According to HISS, Ti on Si's site next to a vacancy of N in β-Si3N4 [P63/m] (on the N site with 3 Si neighbours at a mean 1.74 Å, net spin 0 μB at charge -1 and 1 μB at charge -2, in a metastable form at charge -1) (remark: such barriers missed their lab check, and real ones can be far lower) has a classical electron trapping barrier from configuration-coordinate potential energy curves, defect charge -1 before capture of 1.54 eV and a nonradiative electron capture barrier in the Marcus approximation, charge state -1 before capture of 1.38 eV.
At the r²SCAN level, a substitutional Ag impurity at the Si site in zinc-blende Si0.5Ge0.5 (ordered alloy, total magnetic moment 1 μB for q = 0 and 2 μB for q = -1) (remark: the spin is unsure; such values missed their lab check) shows a 0 K emission peak width (FWHM) for capture of a CBM electron by the 0 charge state of 0.06 eV.
At the HSE06 ΔSCF on r²SCAN+rVV10 geometries level, a C atom (bonded to 3 H and F) of intact adsorbed CH3F on amorphous HfO2 with 6.7 OH per nm² (coverage 0.84 per nm²) (remark: its lab check passed, but had no case like this; one small patch, and a learned potential made the glass; less sure, as electrons probably drifted into a level that the hole pulls down) shows a C 1s core ionization energy (relative to the vacuum level of the surface with no adsorbate, calibrated using one experimental peak) of 292.57 eV.
At the HSE06 level, Al on Si's site next to P on Si's site in Si2N2O [Cmc21] (charge +1, spin 1/2, about C1 symmetry, nucleus: Si with 1 O at 1.62 Å and 3 N at 1.70 to 1.76 Å, 1.76 Å from the atom with the most spin) shows a net unpaired spin inside the atomic Voronoi polyhedron of -0.002 electrons, a s-projected spin magnetization within the atom's PAW sphere of -0.003 electrons, a l = 1 component of the spin population in the atom's PAW sphere of -0.008 electrons and a N_d↑ − N_d↓ in the atom's PAW sphere of 0.003 electrons.
At the r²SCAN ΔSCF level, a substitutional In impurity at the Ga site paired with a substitutional Si impurity at the Ga site in wurtzite GaN [#186] (charge +1, atom: N with 1 Si at 1.76 Å, 2 Ga at 1.99 to 2.00 Å and 1 In at 2.15 Å, 1.8 Å from the defect) (remark: such values missed their lab check) shows a ΔE_B(N 1s) relative to the perfect crystal of 0.72 eV, an initial-state component of the nitrogen 1s XPS chemical shift, referenced to the defect-free host of 0.64 eV and a final-state contribution to the N 1s core-level shift relative to the perfect crystal of 0.08 eV.
At the r²SCAN+rVV10 level, the reaction Si-CH3 + HBr → Si-Br + CH4 of one molecule with one Si-CH3 bond in porous low-k organosilicate glass (SiCOH) with two methyl groups per three Si atoms (simulated as Si27C18O45H54) (attack at the Si of one SiO3C1 unit, 1.84 Å bond taken as typical, leaving C attached to 3 H and 1 Si at 110°, 111° and 112° to this bond) (remark: barely checked against measurements; the glass is a bond-switching model; probably about 0.2 eV too low, to judge by coupled cluster on molecules) shows a ΔE‡ (relative to the separated gas molecule and glass) of 1.44 eV and an activation barrier ΔE‡ referenced to the molecule's most stable precursor state at the bond of 1.82 eV.
According to r²SCAN ΔSCF on r²SCAN+rVV10 geometries, a C atom (in CH3; bonded to 3 H, and to 3 W of the surface) of the adsorbed product of the step InMe3 → InMe2* + Me* on bare W(110) (coverage 0.88 per nm²) (remark: its lab check passed, but had no case like this; the product may have lower forms) has a binding energy of the C 1s photoemission line (zero at the Fermi level, calibrated using one measured line) of 284.45 eV.
At the HSE06 on r²SCAN geometries level, an In atom (bonded to 6 O; 2.62 Å from the defect) at interstitial H (charge -1; as H on metal; nearest metals In at 1.7 Å, In at 2.2 Å, In at 2.6 Å, In at 2.8 Å and In at 2.9 Å) in amorphous In2O3 (remark: such values missed their lab check, which had only other elements; a learned potential made the glass; usually not the lowest form at this charge) shows a ¹¹⁵In NQCC (C_Q) of -210 MHz.
At the r²SCAN level, Ru diffusion along the Σ7 (321)[-111] symmetric tilt grain boundary in fcc Rh (remark: this method missed its lab check; not relaxed in its magnetic state) shows an energy of the segregated solute minus that at its most stable site in bulk Rh of -0.05 eV.
At the harmonic transition-state theory on RPBE//rev-vdW-DF2 level, AlH(CH3)(a) → Al(CH3)(a) + H(a) on the Al-terminated (10-11) face of Ni2Al3 shows a log10(k_1/s⁻¹), forward step, T = 200 °C of 10.4, a log10(k_1/s⁻¹), forward step, T = 300 °C of 10.9, a log10(k_1/s⁻¹), forward step, T = 400 °C of 11.2 and a log10 k_b (s⁻¹ per site, unit coverages) at 300 °C of 9.7.
At the r²SCAN+rVV10 level, WF6 adsorption on the bare tetragonal-phase SrTiO3(001) slab, SrO termination (adsorbed as the whole molecule, 0.83 per square nanometre) (remark: the real surface's reconstruction is left out) shows a Q_Bader(adsorbate), net of -0.71 e and a ΔE_vac on adsorption of 1.81 eV.
According to PBEsol, perovskite SrZrO3 with 2 K for Sr and 1 O vacancy per 8 formula units (lowest in energy of the configurations tested, no applied stress, space group Pm, referred to pseudocubic axes a ≤ b ≤ c) (remark: not checked against measurements; the cell is polar, so this may be a frozen ferroelectric's response; includes local shifts around the defects) has an ionic dipole moment per unit volume from formal charges of 3.4 μC/cm2.
At the r²SCAN on r²SCAN+rVV10 geometries level, a freestanding HfO2 membrane with (-111) faces and 6 cation layers, derived from the monoclinic P21/c polymorph (2 H2O adsorbed on each face and 2 Al for Hf with 1 V_O, all per 44 Å² cell, dopants in the first cation plane at a face) (remark: the same calculation in r2SCAN+rVV10 missed its lab check; includes a lasting rearrangement of the host) shows an Al segregation energy with respect to the middle of the slab (negative values favor segregation) of -1.113 eV per Al.
According to r²SCAN ΔSCF on HSE06+D3(BJ) geometries, a Se atom (bonded to 3 W at 2.49 to 2.51 Å; 3.5 Å from the defect's centre; 1.4 Å into the monolayer WSe2 from the other interface) at a Se vacancy (charge -2; 1.6 Å into the monolayer WSe2 from the interface) in a stack of amorphous HfO2 on monolayer WSe2 (remark: atoms' shifts narrowly missed their lab check; one small model of the interface) has a Se 3d core-level shift (CLS) referenced to the same atom in the defect-free cell of -0.89 eV.
According to HSE06-D3(BJ)//r²SCAN+rVV10 with a ωB97M-V cluster correction, the reaction NH3(g) + H* → NH2* + H2(g) (exchange with a surface group; the two bonds swap partners) at a surface Si atom on 4H-SiC(11-20) with hydrogen surface termination (cell area 1.07 nm²) (remark: not checked against measurements) has an E_act (adsorbed reactants → TS) of 2.39 eV, a TS energy relative to isolated reactants of 2.22 eV, an E_a,rev (from adsorbed products) of 2.67 eV and an overall energy barrier including desorption (largest rise from any state to a subsequent one) of 2.39 eV.
At the rev-vdW-DF2 level, an ordered monolayer of the carboxylic acid C7HF5O2 (R-COOH → RCOO* + ½ H2, R = pentafluorophenyl) on (0001) face of bare cobalt (packing density 3.81 molecules/nm², 2 per supercell) (remark: not checked against measurements) shows an energy of reaction per attached molecule starting from the unfunctionalised substrate and the gas (negative if downhill) of -1.52 eV, an area-normalized reaction energy with respect to the uncoated substrate and the vapor (negative values favorable) of -5.8 eV/nm² and a bare-substrate work function of 5.23 eV.
According to rev-vdW-DF2, NiCp(NO) adsorbed on Ni-terminated δ-Ni2Si(100) (axes b < a < c) precovered with 5.7 CH3 per nm² (1.05 nm² cell) (remark: the layer rearranges into a higher form than its reference, and a lower one may exist) has an adsorbate net charge from Bader charge analysis of -0.33 e, an adsorption-induced work function shift Δφ of 0.47 eV and a harmonic ν_max of the adsorbate of 3149 1/cm.
According to HISS, an S vacancy near the interface of an amorphous Al2O3 layer on a MoS2 monolayer (located in the single layer of MoS2, 1.5 Å off interface #1) (remark: one site in one model; shallow levels aren't counted; a broken-symmetry spin state) has an energetically favoured charge state with the Fermi level at the valence-band maximum of single-layer MoS2 of 1 e and a lowest-energy charge state when the Fermi level is at the conduction band edge of the MoS2 monolayer of -2 e.
According to r²SCAN with HSE06 band edges, a substitutional Pt impurity at the Hf site in zircon-type HfSiO4 (remark: a further charge may be stable) has a most positive stable charge state of 1 e and a minimum stable charge q_min of -4 e.
At the r²SCAN level, the Si_Ru + N_i defect complex in Ru [#194] (96-site supercell, pair separation 4.50 Å, 1 common host neighbor, N coordinated by 6 Ru) (remark: not checked against measurements; the interaction reaches far, so further shells and periodic images may matter) shows a binding energy E_b (positive values indicate an attractive interaction) of 0.108 eV.
At the harmonic transition-state theory on RPBE//rev-vdW-DF2 level, WO2Cl2(a) → WOCl2(a) + O(a) on Si-terminated t-WSi2(112) predosed to a coverage of 18.5 W atoms/nm² (supercell area of 1.24 nm²) (remark: the barrier may be too high, as the path starts above the reactants' lowest state; the surface itself rearranges; the layer is metastable; only an estimate, as no saddle converged; may be too fast, as any rise to the separated fragments isn't counted; further bonds break past the saddle) shows a log10 of the reactive sticking coefficient at 300 °C of 0.0.
At the r²SCAN with semicore states level, an O atom (bonded to 2 In and 1 Ga at 1.82 to 2.35 Å) in amorphous indium-gallium oxide (1:5 In:Ga) (no defects, quench #8) (remark: such values missed their lab check; a learned potential made the glass) shows an oxygen-17 quadrupolar coupling C_Q of 4.32 MHz.
According to PW6B95-D3(BJ)//ωB97X-D3(BJ), Al(N(CH3)2)3 + Cl → Al(CH3NCH2)(N(CH3)2)2 + HCl (gas-phase abstraction) has a ΔH_rxn at 298 K of -57.2 kJ/mol.
At the PBE0-D3(BJ) level, the gas-phase reaction AlH2(iPr-amd) → AlH2(CH3) + CH3CH(CH3)NC(CH3)NCHCH3 (iPr-amd: N,N'-diisopropylacetamidinate) (remark: the same calculation in ωB97M-V missed its lab check on main-group barriers; the saddle lies below the separated products; a bond opens before this saddle, over an unknown barrier) shows an entropy of activation at 298 K and 1 bar for a single step of -15 J/(mol K).